Simulation summary

1. Bi1 La6 Sb3 Te2 in #2, K_La center (next to 1 Bi, 3 Sb and 2 Te), sublattice concentration 1/18: PBEsol D(E) averaged from about 0.4 eV below to about 0.4 eV above E_F 0.336 states/eV per atom
2. S8 Se2 Sn5 in #12, two-dimensional structure, 1 layer thick: r2SCAN+D3(BJ)-ATM cleavage energy E_cl 0.23 J m-2
3. strontium calcium oxide (SrCaO₄) in #12: vdW-DF3-opt1 computed min. direct gap 2.333 eV
4. tin arsenide (SnAs) in #160, two-dimensional structure, 1 layer thick: HSEsol+SOC EA 3.98 eV
5. Hg1 Se1 Te2 Zn2 in #156, As_Se center (next to 4 Zn), sublattice concentration 1/6: r2SCAN0 computed max. energy gap near E_F 1.113 eV, computed ε(lowest unoccupied) − ε(highest occupied) 0.000 eV
6. B2 VRu in Pm-3m, Lu substituting for V, 25% Lu: PBEsol (remark: doubtful) spin polarization near E_F 11.32 %, net spin magnetic moment per cell 0.586 μB, maximum spin magnetic moment on a single atom 0.207 μB
7. B2 Ga2 In1 P5(112̄0) slab in #160, 5.4 Å thick film: LDA (remark: doubtful: it includes the strain energy of another functional's geometry) surface energy γ 0.61 J m-2
8. scandium bismuth telluride (Sc₃BiTe₂), (001)-oriented film, roughly 12 angstroms thick, using the ordered phase's crystallographic axes: r2SCAN D(E) averaged from about 0.2 eV below to about 0.2 eV above E_F 0.798 states/eV per atom
9. intermetallic Pt₅Pd(110) slab in #123, 7.8 Å thick film: HSE06 (remark: doubtful: it includes the strain energy of another functional's geometry) surface energy γ 1.88 J m-2
10. At1 H4 N1 in #215: r2SCAN formation energy -0.49 eV/atom
11. intermetallic CoNi₃ in #139: r2SCAN cell volume per atom 10.6 Å³/atom
12. tantalum molybdenum selenide (TaMoSe₄), neutral V_Se center (next to 1 Mo and 2 Ta) in a sheet, calculated in a cell of 36 atoms: HSE06 D(E) averaged from about 0.4 eV below to about 0.4 eV above E_F 0.175 states/eV per atom
13. intermetallic La₃Zn₂Ga(100) slab in #65, 7.8 Å thick film: r2SCAN+D3(BJ) (remark: doubtful) D(E) averaged from about 0.2 eV below to about 0.2 eV above E_F 0.724 states/eV per atom
14. intermetallic WMoAl₂(110) slab in #99, 11.4 Å thick film: r2SCAN work function 4.60 eV
15. titanium vanadium silicide (Ti₂VSi₆) in #21, neutral vanadium-on-Si antisite defect (next to 5 Si, 2 Ti and 3 V), 36-atom host supercell, chemical potentials taken from the elemental phases: r2SCAN formation enthalpy 1.34 eV
16. intermetallic CaScSn₆ in #123: rMS-RPBEl D(E) averaged from about 0.4 eV below to about 0.4 eV above E_F 0.442 states/eV per atom